Task: estimate the r²SCAN+rVV10 result for C35H30BrFN4O4 (P1).
Answer: mean electron effective mass 6.10 m_e

Q: What does r²SCAN give for Ca3Cu2Ge4 (C2/m, no. 12)?
A: The interband ε2 (3 eV) is 12 and the interband ε2 (5 eV) is 6.5.

Task: estimate the r²SCAN result for Zr6RhCu5 (Cmmm, no. 65).
Answer: net magnetic moment 0.22 μB/atom

Q: What does r²SCAN give for SrNi (Cmcm)?
A: The plasma frequency is 2.99 eV, the rms Fermi velocity is 3.93 ×10⁵ m/s, the resistivity times mean free path is 23.0 ×10⁻¹⁶ Ω m², the lowest plasma frequency is 2.41 eV, the highest plasma frequency is 3.59 eV and the resistivity times mean free path along best axis is 14.3 ×10⁻¹⁶ Ω m².

Task: estimate the r²SCAN result for Ti4BiSb (I4mm, no. 107).
Answer: plasma frequency 2.12 eV, rms Fermi velocity 2.54 ×10⁵ m/s, resistivity times mean free path 29.7 ×10⁻¹⁶ Ω m², lowest plasma frequency 0.95 eV, highest plasma frequency 2.51 eV and resistivity times mean free path along best axis 21.4 ×10⁻¹⁶ Ω m²

Task: estimate the r²SCAN result for SrEuAg2Te2F2 (P4mm, no. 99).
Answer: volume 22.5 Å³/atom

Q: What does r²SCAN give for Sr3In2Ga2 (C2/m, no. 12)?
A: The colour CIELAB (L*) is 77, the colour CIELAB (a*) is 0.00, the colour CIELAB (b*) is 2 and the colour CIELAB (C*) is 2.

Task: estimate the r²SCAN result for Pt6In5B2 (P-62m, no. 189).
Answer: electrons per atom (filled shells, B 2p) 2.5 and band centre from the Fermi level (filled shells, B 2p) -5.84 eV

Task: estimate the r²SCAN result for Ca2ScPd4Ga3 (P-4m2, no. 115).
Answer: colour CIELAB (L*) 82, colour CIELAB (a*) -4, colour CIELAB (b*) 10 and colour CIELAB (C*) 11

Task: estimate the r²SCAN result for Y4Rh9Si5 (R-3m).
Answer: interband ε2 (3 eV) 9.6 and interband ε2 (5 eV) 7.9

Q: What does r²SCAN+rVV10 give for CsKPbCl6 (P312, no. 149)?
A: The computed band gap is 2.16 eV.

Q: What does r²SCAN give for Sc5GeSe5 (C2/m, no. 12)?
A: The shear modulus is 50.2 GPa, the Young's modulus is 122 GPa, the Poisson ratio is 0.22, the density is 4.73 g/cm³, the hydrostatic bulk modulus is 72.7 GPa and the universal anisotropy index is 0.39.

Task: estimate the r²SCAN result for Cu2Ga (P-62m, no. 189).
Answer: plasma frequency 7.08 eV, rms Fermi velocity 9.57 ×10⁵ m/s, resistivity times mean free path 10.5 ×10⁻¹⁶ Ω m², lowest plasma frequency 5.88 eV, highest plasma frequency 7.60 eV and resistivity times mean free path along best axis 9.21 ×10⁻¹⁶ Ω m²

Q: What does r²SCAN give for NbO2 (P-1)?
A: The unscreened plasma energy of free electrons is 2.45 eV, the least unscreened plasma energy over polarisations is 0.96 eV, the lowest plasmon is 12.43 eV, the interband onset is 0.36 eV, the sunlight absorbed by an opaque piece is 72 % and the daylight through a 10 nm film is 67 %.

Q: What does r²SCAN give for Nd5Ir2 (C2/c)?
A: The bulk modulus is 58 GPa.

Q: What does r²SCAN give for stannite CuZn2InS4 (I-42m, no. 121)?
A: The mean Bader charge (Cu) is 0.53 e, the mean Bader charge (Zn) is 0.95 e, the mean Bader charge (In) is 1.33 e and the mean Bader charge (S) is -0.94 e.